[HSE03+SOC] Sn2HgS3 in I4/mmm, (100)-oriented surface, d_slab = 7.9 Å (remark: doubtful: this k-mesh is coarse for a metal): ionization potential = 5.16 eV
[r²SCAN] BaGaTaO5 in C2/c, (010)-oriented surface, d_slab = 9.4 Å: ionization potential = 5.24 eV
[LAK] CaPb4S5 in Immm, (010) surface, 8.8 Å film: ionization potential = 4.63 eV
[PBEsol+D3(BJ)] ordered Hg0.5Zn0.5Se, film, in (100) orientation,, ~11 Å thick ({10-10} of the parent hexagonal lattice): ionization potential = 5.41 eV
[mTASK] Na2PtS2 in Immm, (010)-oriented surface, d_slab = 9.9 Å: ionization potential = 4.66 eV
[r²SCAN] In2SnTeO8 in Cmmm, (010)-oriented surface, d_slab = 10.5 Å: ionization potential = 7.63 eV
[SCAN+rVV10] Cs2MgBr4 in I4/mmm, (100)-oriented surface, d_slab = 10.7 Å: ionization potential = 5.65 eV
[HSE06] GaAlAsSb in Pmm2, (100)-oriented surface, d_slab = 6.3 Å: ionization potential = 5.08 eV
[r2SCAN+rVV10] SnGeS3 in P2_1/c, 2D slab, 2-layer: ionization potential = 5.73 eV
[TASK] germanous oxide in Pmn2_1, 2D slab, 2-layer: ionization potential = 5.50 eV
[HSE12s] pseudobrookite Sc2TiO5, (010)-oriented surface, d_slab = 10.2 Å: ionization potential = 8.16 eV
[PBEsol] KHgSe, film, in (001) orientation,, ~7 Å thick, indexed on the ordered crystal's axes: ionization potential = 3.34 eV
[r2SCAN+D3(BJ)-ATM] Ca4AuAgN2 in Amm2, (010) surface, 7.0 Å film: ionization potential = 3.23 eV
[HSE06] SrAg2GeS4 in Pmn21, (110) surface, 10.6 Å film: ionization potential = 5.68 eV
[MGGAC] VSn2S5Se in Cm, sheet, 2 layers (remark: doubtful): ionization potential = 6.62 eV
[HSE06] Hf2SnSe6, neutral Hf-on-Sn antisite in a sheet, 36-atom cell: ionization potential = 6.36 eV
[r²SCAN] CsHO in Pnma, (100)-oriented surface, d_slab = 8.8 Å: ionization potential = 3.77 eV
[PBEsol] rubidium hexafluororuthenate(V) in R-3m, (11-20)-oriented surface, d_slab = 11.7 Å: ionization potential = 7.64 eV
[LDA] CdI2-type hafnium(IV) sulfide, 2D slab, 2-layer: ionization potential = 6.51 eV
[HSE12s] GeSi2 in I4_1/amd, (001)-oriented surface, H-terminated 12.4 Å slab: ionization potential = 5.21 eV
[AM05] MgCdHg3Te5 in Imm2, (010)-oriented surface, d_slab = 4.6 Å: ionization potential = 5.19 eV
[HSE06] SrAgVTe3 in P2_1/m, (001)-oriented surface, d_slab = 9.4 Å: ionization potential = 5.22 eV
[HSE12] YFeF6, 2D slab: ionization potential = 11.08 eV
[PBEsol] Rb2PdH4 in P4_2/mnm, (100)-oriented surface, d_slab = 5.8 Å: ionization potential = 4.44 eV